First-principles data

- glassy InGaZnO4, In atom (bonded to 6 O; 3.71 Å from the defect) at an O vacancy holding one H (charge +1; as H on metal; the missing O was bonded to 3 In and 1 Ga; nearest metals Ga at 1.9 Å, In at 2.2 Å, In at 2.4 Å, In at 2.6 Å and Ga at 3.6 Å): LAK on r²SCAN geometries (remark: such values missed their lab check, which had only other elements; a learned potential made the glass) ¹¹⁵In quadrupolar coupling constant C_Q 164 MHz